Computed values

Formula  Symmetry  Functional  Mean free path of electrons at 300 K [nm]
trigonal Y₂CuGa₃  P3m1, no. 156  phonons alone in PBEsol, at 300 K  12.9
cubic Li₂HgAl  F-43m, no. 216  phonons alone in PBEsol, at 300 K  16.7
tetragonal LaZn₂Al₂  I4/mmm, no. 139  phonons alone in PBEsol, at 300 K  13.6
trigonal ScTi₂N₃  P-3m1, no. 164  phonons alone in PBEsol, at 300 K  5.6
orthorhombic PtCuZn  Cmmm, no. 65  phonons alone in PBEsol, at 300 K  21.5
rhombohedral La₂TeI₂  R-3m, no. 166  phonons alone in PBEsol, at 300 K  5.0
tetragonal Ta₃ReTc₂  P4/mmm, no. 123  phonons alone in r2SCAN, at 300 K  48.9
Sc2AsSe  R-3m  phonons alone in PBEsol, at 300 K  8.1
hexagonal Ti₂SiC  P6₃/mmc, no. 194  phonons alone in PBEsol, at 300 K  9.9
NaAu4Zn2  I4/mmm  phonons alone in PBEsol, at 300 K  21.8
tetragonal ordered PtHg₀.₅Zn₀.₅  P4/mmm, no. 123  phonons alone in PBEsol, at 300 K  29.3
tetragonal NbSiAs  P4/nmm, no. 129  phonons alone in PBEsol, at 300 K  13.9
orthorhombic Ca₂Pd₂Cd  Immm, no. 71  phonons alone in PBEsol, at 300 K  19.1
tetragonal Th₂Al  I4/mcm, no. 140  phonons alone in PBEsol, at 300 K  4.0
trigonal RbSrAu₂Sb₂  P-3m1, no. 164  phonons alone in PBEsol, at 300 K  17.2
hexagonal YGaAl  P-6m2, no. 187  phonons alone in PBEsol, at 300 K  6.9
cubic LiRh₂Sn  Fm-3m, no. 225  phonons alone in PBEsol, at 300 K  31.4
CrB-type YGe  -  phonons alone in PBEsol, at 300 K  8.0
hexagonal PdBi  P6₃/mmc, no. 194  phonons alone in PBEsol, at 300 K  9.5
tetragonal HfAg  P4/nmm, no. 129  phonons alone in PBEsol, at 300 K  9.4
rock-salt ZrN  Fm-3m  phonons alone in PBEsol, at 300 K  6.2
trigonal Y₂MgSbPo₂  P-3m1, no. 164  phonons alone in PBEsol, at 300 K  9.8
hexagonal Zr₅Si₃O  P6₃/mcm, no. 193  phonons alone in r2SCAN, at 300 K  5.2
hexagonal ThPtIn  P-62m, no. 189  phonons alone in PBEsol, at 300 K  7.3
orthorhombic CoCuAl₂  Cmme, no. 67  phonons alone in PBEsol, at 300 K  68.9
hexagonal YNiCu₄  P-6m2, no. 187  phonons alone in PBEsol, at 300 K  10.6
tetragonal LaRhIn₅  P4/mmm, no. 123  phonons alone in PBEsol, at 300 K  14.2
hexagonal AuZn₅  P-62m, no. 189  phonons alone in PBEsol, at 300 K  22.5
hexagonal LaCl  P6₃/mmc, no. 194  phonons alone in PBEsol, at 300 K  11.6
PdRhO2  R-3m  phonons alone in PBEsol, at 300 K  24.5
rhombohedral CsNi₃HgS₂  R-3m, no. 166  phonons alone in PBEsol, at 300 K  22.8
cubic Zr₃CdC  Pm-3m, no. 221  phonons alone in PBEsol, at 300 K  4.9